Crystal; Space group; Case; Theory; Remark; Result; experiment
Pb2ZrSnO6; P4mm; -; SevenNet-0 (machine-learned potential); -; average volume per atom 14.7 Å³ per atom; -
Ga2AlPAs2(010) surface; Imm2; slab thickness = 17.8 Å; HSE06@PBE; -; theoretical band gap 1.49 eV; -
SnWO5; Pm; -; PET-MAD-S 1.6 (machine-learned potential); -; average volume per atom 12.8 Å³ per atom; -
fcc gold; -; -; rSCAN; -; theoretical band gap 0.00 eV; band gap 0 eV (a metal, no gap)
Zn2PI(11-20) surface; P3m1; slab thickness = 8.1 Å; HSE06@PBE; -; theoretical minimum direct band gap 2.835 eV; -
MgCdGe2P4; I-4; -; PBEsol; -; "maximum zone-centre phonon frequency ω_max of the modelled cell 379.9 cm^-1; ΔE_mix vs. I-42d CdGeP2 and I-42d MgGeP2 -1.776 meV per atom; directionally averaged hole effective mass (harmonic mean) 0.249 m₀"; -
HfTiSi2(100) surface; Pmn2_1; slab thickness = 3.7 Å; rSCAN; -; N(E) within ~0.2 eV of E_F 0.587 states/eV per atom; -
vanadium aluminum carbide MAX phase; -; substitutional lead impurity at the aluminum site (Pb(Al)), sublattice concentration 1/8; PBEsol; -; N(E) within ~0.4 eV of E_F 0.586 states/eV per atom; -
Ge2SSe; -; neutral missing germanium atom (v(Ge)) (next to 2 S and 1 Se) in a sheet, supercell size: 32 atoms, reference: pure elements; revPBE; doubtful: it includes the strain energy of another functional's geometry; defect formation enthalpy ΔH_f 0.30 eV; -
Hf3ZrC4; R-3m; Nb substituting for Hf (site 2 of 2), 1 in 12; PBE; -; "a 3.288 angstrom; lattice parameter c 32.23 angstrom; ⟨d_NN⟩ (dopant site, 6-fold coordination) 2.287 angstrom; ΔV_atom/V_atom -0.768 %"; -
Cd5S4Se; Cm; Mn substituting for Cd (site 3 of 5), 1 in 15; r2SCAN; doubtful: it includes the strain energy of another functional's geometry; substitutional energy -0.50 eV; -
CaMnSi; P4/nmm; neutral missing manganese atom (v(Mn)), supercell size: 24 atoms, reference: pure elements; PBEsol; -; defect formation enthalpy ΔH_f 1.43 eV; -
w-BN; P63mc; neutral B vacancy, under +2.4% of biaxial strain in the (0001) plane, 48-atom cell, B-rich; PBE; -; defect formation enthalpy ΔH_f 7.51 eV; -
NbRu2Al(110) surface; P4/mmm; slab thickness = 11.0 Å; PBE; -; WF 4.58 eV; -
Ti3InN4; Pm-3m; O substituting for N (next to 6 Ti), 1 in 16; LDA; doubtful: it includes the strain energy of another functional's geometry; substitutional energy -1.96 eV; -
O3-type sodium chromium disulfide; -; substitutional bromine impurity at the sulfur site (Br(S)), sublattice concentration 1/14; r2SCAN+rVV10; -; "total magnetic moment per cell 22 μB; largest on-site spin moment 2.995 μB"; -
Mg3Cd; -; (111) film, about 8 Å thick, with Hg for the outermost Cd; LDA; -; "mean distance to the closest neighbouring atom 3.020 angstrom; height difference Δz between the highest and lowest atoms 5.211 angstrom"; -
1T-tin diselenide; -; two-dimensional (2D) nanosheet, 2 layers thick; PBE+D3; -; cleavage energy E_cl 0.32 J/m2; -
Cd2TeSe; P-4m2; -; PBEsol; -; ΔE_mix vs. F-43m CdTe and F-43m CdSe 13.54 meV per atom; -
MgCdAl3InS8; R3m; -; r2SCAN; -; "volumetric mass density 3.485 g cm⁻³; mean distance to the closest neighbouring atom 2.450 angstrom; a 7.292 angstrom; lattice parameter c 18.28 angstrom; average distance from In to its 6 nearest neighbors 2.593 angstrom; average distance from Al to its 6 nearest neighbors 2.443 angstrom"; -
Fe (iron); -; film, in (001) orientation,, thickness ≈ 14 Å, Cu substituted for the outermost Fe; PBEsol; doubtful; magnetization M 0.56 μB/atom; -
TaWS3Se; P3m1; V substituting for Ta, 1 in 4; MACE-MPA-0 (machine-learned potential); doubtful: it includes the strain energy of another functional's geometry; substitutional energy 0.45 eV; -
Mg2CdZn3Se6; P3m1; neutral missing zinc atom (v(Zn)) (site 1 of 3), periodic cell with 36 atoms; PBE; doubtful: the moment doesn't fit the electron count, so bands are partly filled on this k-mesh; "total magnetic moment per cell 0.889 μB; largest on-site spin moment 0.171 μB"; -
Hf3S4Se2; C2/m; two-dimensional (2D) nanosheet, layer number N = 1; rev-vdW-DF2; doubtful: it includes the strain energy of another functional's geometry; ΔH_f -1.59 eV/atom; -
GaAl4As3Sb2(11-20) surface; R3m; slab thickness = 6.2 Å; r2SCAN; -; EA 4.90 eV; -
WPtNi(100) surface; Imm2; slab thickness = 6.8 Å; PBEsol; -; surface energy γ 3.02 J/m2; -
K2PdAs2(100) surface; Cmcm; slab thickness = 6.6 Å; HSE06; -; ionization energy 2.49 eV; -
La3Y; P6_3/mmc; substitutional strontium impurity at the yttrium site (Sr(Y)), sublattice concentration 1/6; PBE; -; "a 7.564 angstrom; lattice parameter c 6.019 angstrom; ⟨d_NN⟩ (dopant site, 12-fold coordination) 3.841 angstrom; ΔV_atom/V_atom 1.770 %"; -
MgZnTe2(11-20) surface; R3m; slab thickness = 8.8 Å; HSE06@PBE; -; ionization energy 5.99 eV; -
monoclinic GeP; C2/m; sheet, 2 layers; r2SCAN+D3(BJ); -; ionization energy 5.35 eV; -
Al2GaAs3; I-4m2; -; HSE06; -; theoretical minimum direct band gap 2.079 eV; -
Ba2PdO3; -; (100) film, about 10 Å thick, with Sr for the outermost Ba; PBE; -; "mean distance to the closest neighbouring atom 2.202 angstrom; height difference Δz between the highest and lowest atoms 7.695 angstrom; d_NN between a substituted site and the rest of the film 2.270 angstrom"; -